Simulation summary

When the aqueous cleavage of the Si-O bond of Si(CH2NH2)(OH)2-OSiH3 (a cluster model of a low-k film or a silane's monolayer) by HF2⁻ (microsolvated by 3 extra waters, 1 mol/L etchant, associative route) is calculated with LC-ωPBE-D3(BJ)/SMD//B3LYP-D4 (remark: this method missed its lab check), the largest free energy barrier at 25 °C measured from the reactants or any preceding minimum is 50.0 kJ/mol and the base-10 logarithm of the per-bond Eyring rate in s⁻¹ at 25 °C and an etchant concentration of 1 mol L⁻¹ is 4.0.
When the Ge(SiH3)(OH)2-SiH3 + H2O2 reaction in water (Ge–Si bond oxidation, cluster model of SiGe) (no further explicit waters, etchant at 1 mol/L, one-step oxidation) is calculated with ωB97M-V/C-PCM//B3LYP-D4 (remark: this method missed its lab check; B3LYP-D4 and ωB97M-V disagree, so the saddle may be misplaced; a lower path may exist; probably too high, as this functional overestimates saddles with a long O-O bond; ωB97M-V's barriers for Ge and SiGe are far above those from measured etch rates), the largest free energy barrier at 25 °C measured from the reactants or any preceding minimum is 160.4 kJ/mol and the base-10 logarithm of the per-bond Eyring rate in s⁻¹ at 25 °C and an etchant concentration of 1 mol L⁻¹ is -15.3.
When Si-Si bond cleavage in Si(SiH3)(OH)2-SiH3 (a cluster model of silicon) by NH2O⁻ in aqueous solution (microsolvated by 3 extra waters, 1 mol/L etchant, associative route) is calculated with DLPNO-CCSD(T)/CBS//B3LYP-D4 plus ωB97M-V/SMD solvation (remark: this method missed its lab check), the largest free energy barrier at 25 °C measured from the reactants or any preceding minimum is 37.1 kJ/mol and the base-10 logarithm of the per-bond Eyring rate in s⁻¹ at 25 °C and an etchant concentration of 1 mol L⁻¹ is 6.3.
We ran r2SCAN-D4/SMD//B3LYP-D4 on aqueous-phase Si–C scission by HF2⁻ in the Si(OH)3-CH(SiH3)2 cluster model of SiC or SiCO (microsolvated by 3 extra waters, 1 mol/L etchant, associative route) (remark: this method missed its lab check) and found that its largest free energy barrier at 25 °C measured from the reactants or any preceding minimum is 104.1 kJ/mol and its base-10 logarithm of the per-bond Eyring rate in s⁻¹ at 25 °C and an etchant concentration of 1 mol L⁻¹ is -5.4.